| crystal | case | theory | remark | Bader charge on the attacked Zn atom [e] | Bader charge on the leaving O atom [e] | Bader charge on the N atom of the molecule [e] | Bader charge q(H) of the transferred atom [e] |
|---|---|---|---|---|---|---|---|
| Zn2SiO4 (amorphous) | reaction Zn-O + NH3 → Zn-NH2 + H-O of one molecule with one Zn-O bond, representative Zn–O bond of 2.07 Å, attacked Zn 4-coordinated by O, leaving O bonded to 1 Si and 3 Zn at 98°, 113° and 121° to the bond, transition state | r2SCAN+rVV10 | a learned potential made the glass; other bonds change too | 1.28 | -1.49 | -1.31 | 0.64 |